Calculated properties

At the TASK level, interstitial H near the interface of amorphous SiO2 on amorphous InGaZnO4 (4.1 Å into the amorphous SiO2 from interface 2, bonded to 1 O at charge +1, bonded to 1 Si at charge -1) (remark: one site in one model; a metastable level in HSE06; not converged with the cell's size; the same calculation in HSE06 missed its lab check) shows a transition level above valence band of amorphous InGaZnO4 (0/-1) of 1.58 eV.
According to hybrid DFT (HSE06), missing O atom near the interface of amorphous Al2O3 with amorphous InGaZnO4 (a-InGaZnO4 side, 3.9 Å from interface 2, local coordination 3 Ga + 1 Zn) (remark: one site in one model; one charge is only metastable; the glass itself may hold the carrier; an unsure charge correction; this method missed its lab check) has a transition level above valence band of amorphous InGaZnO4 (+1/0) of 2.67 eV, a transition level below conduction band of amorphous InGaZnO4 (+1/0) of -0.05 eV, a transition level above valence band of amorphous Al2O3 (+1/0) of 2.58 eV and a transition level below conduction band of amorphous Al2O3 (+1/0) of 2.86 eV.